First-principles data

With r²SCAN, we obtain for wurtzite AlN with Mg on 12.5% of the cation sites and Hf on 12.5% of the cation sites, with the dopants confined to every second basal plane (stress-free, Al36Mg6Hf6N48 cell) a longitudinal sound speed along c at open circuit of 8.53 km/s.

With rev-vdW-DF2//r2SCAN+rVV10, we obtain for the etch step NF3(g) → 2 F (each on 1 Ti) + NF (on 2 Ti) (NF3 breaking its N-F bond) on bare TiN(100) (1.16 nm² cell) (remark: not checked against measurements) an adsorption energy before reaction (negative if bound) of -0.39 eV and a reaction energy (from the separated reactants to the product) of -6.71 eV.

Calculations on the coincidence interface of Cu(111) with two sheets of graphene (matched at 12:13 surface cells, rotated by 16.1°, graphene strained by -1.5% and -1.5%) with r2SCAN+rVV10 (remark: an idealized interface) yield a shortest Cu-C distance across the interface of 3.28 Å.

With RPBE//rev-vdW-DF2, we obtain for CCHCHCHC adsorbed on Mo/Si-terminated tetragonal MoSi2(110) (remark: the same calculation in rev-vdW-DF2 missed its lab check) a formation energy (against CH4(g) and H2(g)) of 6.81 eV.